First-principles data

Compound; Case; Method; Remark; Standard deviation over atoms of the initial-state Hf 4f shift [eV]
HfO2/SiO2 on Si(110); mean line of the regular Hf atoms inside the amorphous HfO2 in a stack; PBEsol on HSE06 geometries; "one small model of the interface; the frozen core made Hf's shifts 21% too large in test molecules"; 0.22
TiN(111)/HfO2(001)/TiN(111) heterostructure with HfO2 in the monoclinic phase; mean line of the regular Hf atoms 3 to 5.5 Å from the metal in the monoclinic HfO2(001) in a stack; PBEsol on r2SCAN geometries; "one small model of the interface; the frozen core made Hf's shifts 21% too large in test molecules"; 0.17